Calculated properties

According to r²SCAN+rVV10, lithium aluminate in P41212 has a volumetric mass density of 2.66 g/cm^3, an energy above the lowest-energy combination of other phases of 31 meV atom⁻¹ and an atomization energy per atom of 5.75 eV atom⁻¹. In experiments on it, the density is 2.55 g/cm³ (γ). At the r²SCAN+rVV10 level, Ba3N4 (barium nitride) in C2 shows a volumetric mass density of 4.51 g/cm^3, an atomization energy per atom of 4.36 eV atom⁻¹ and a density of states at the Fermi level of 0.60 per eV per atom. At the r2SCAN meta-GGA level, Cs3GaWO6 (cesium gallium tungsten oxide) in P2 shows a volumetric mass density of 5.15 g/cm^3, an energy above the lowest-energy combination of other phases of 27 meV atom⁻¹ and an atomization energy per atom of 4.93 eV atom⁻¹. At the r2SCAN meta-GGA level, Fr2PoO3 in Pnma shows a volumetric mass density of 6.57 g/cm^3 and an energy above the lowest-energy combination of other phases of 24 meV atom⁻¹.